First-principles data

Formula, System, Theory, Remark, Result
"BuPO3H2 adsorbed on TiN(111), with a full layer of O in the places of the next N", "undissociated, 0.68 molecules/nm²", vdW-DF2, "an idealized termination; at best metastable, as a reacted form is lower in r2SCAN+rVV10; a bond of the surface opens", shortest bond from adsorbate O to surface Ti 1.98 Å
OH on bare C54-phase TiSi2(001), "undissociated, 0.64 molecules/nm²", RPBE, "the thin slab distorts; the surface is metastable, as it has a lower form", shortest bond from adsorbate O to surface Ti 1.85 Å
AlMe2(OiPr) adsorbed on bare Ti(0001), "undissociated, 0.84 molecules/nm²", vdW-DF2, "at best metastable, as a reacted form is lower in r2SCAN+rVV10", shortest bond from adsorbate O to surface Ti 2.00 Å
"MeOH adsorbed on fluorinated rutile TiO2(110), with 5.2 terminal F and 5.2 bridging F per nm²", "undissociated, 0.87 molecules/nm²", r2SCAN+rVV10, "the surface is metastable, as it has a lower form", "shortest bond from adsorbate O to surface Ti 2.18 Å; shortest hydrogen bond (O-H···F, from the adsorbate's H to the acceptor) 1.71 Å; largest change in O-H bond length on adsorption 0.021 Å; largest change in C-O bond length on adsorption 0.019 Å; largest change in C-H bond length on adsorption -0.007 Å"